Formula, Space group, Case, Method, Remark, Result
Hf3 N6 Ti2 Zr1, No. 1, "neutral Hf vacancy (V(Hf)) (site 2 of 3), 36-atom cell, from the pure elements", HSE06, doubtful: it includes the strain energy of another functional's geometry, energy of formation 1.74 eV
MgScGaS4, Imma, "P substituting for S (next to 1 Ga, 1 Mg and 2 Sc), 1 in 16", r2SCAN, -, net magnetic moment of the simulation cell (spin only) 1 μB; maximum local spin moment 0.420 μB